Ga4As2O9 (space group Pmna), (010)-oriented surface / DFT-r2SCAN / surface energy per unit area: 0.96 J m⁻²
Li3I2Br (space group Cmc21), (310) surface / r2SCAN+rVV10 / surface energy per unit area: 0.23 J m⁻²
Ti4Mo3Co (space group R-3m), (10-17)-oriented surface / DFT-r2SCAN / surface energy per unit area: 2.34 J m⁻²
Ba2Cu2HfTe5 (space group C2/m), (10-1)-oriented surface / DFT-r2SCAN / surface energy per unit area: 0.17 J m⁻²
Nb3Cu (space group P4/nmm), (001) surface / DFT-r2SCAN / surface energy per unit area: 2.11 J m⁻²
perovskite NdCuO3 (space group Pnma), (100) surface / DFT-r2SCAN / surface energy per unit area: 1.38 J m⁻²
MgCu2-type BaPd2, (100)-oriented surface / DFT-r2SCAN / surface energy per unit area: 0.92 J m⁻²
AgZnAuSiS4 (space group I-4), (103)-oriented surface / r2SCAN+rVV10 / surface energy per unit area: 0.52 J m⁻²
Ni5AlGe (space group P4/mmm), (001)-oriented surface / DFT-r2SCAN / surface energy per unit area: 2.01 J m⁻²
Y2Pd (space group Fd-3m), (111)-oriented surface / DFT-r2SCAN / surface energy per unit area: 1.05 J m⁻²
Ti2GaN (space group Cmcm), (150) surface / DFT-r2SCAN / surface energy per unit area: 1.68 J m⁻²
KNdTe2 (space group R-3m), (10-11)-oriented surface / DFT-r2SCAN / surface energy per unit area: 0.44 J m⁻²
rhombohedral mercury, (01-15)-oriented surface / r2SCAN+rVV10 / surface energy per unit area: 0.53 J m⁻²
Co7Ge2 (space group P-3m1), (01-13)-oriented surface / DFT-r2SCAN / surface energy per unit area: 1.72 J m⁻²
LiCuSi2B12 (space group R3m), (11-23)-oriented surface / DFT-r2SCAN / surface energy per unit area: 1.93 J m⁻²
CaIn2As2 (space group P63/mmc), (10-11)-oriented surface / r2SCAN+rVV10 (remark: may be polar) / surface energy per unit area: 0.89 J m⁻²